DFT results

PET-MAD (a learned potential) gives As diffusion along the Si³⁺-Si³⁺-O path at the Si(001)/SiO2 interface (model B, entry 1, Si-Si bond length 2.26 Å, Si-O-Si bond angle 123°) a net energy change on hopping of 0.989 eV and an activation energy for migration of 3.97 eV.

PET-MAD (a learned potential) predicts that Cu hopping along O-Si⁴⁺-O in amorphous SiO2, model B (around 61: Si-O-Si 130° and 164°) with charge +1 has a net energy change on hopping of -1.66 eV and an activation energy for migration of 0.0363 eV.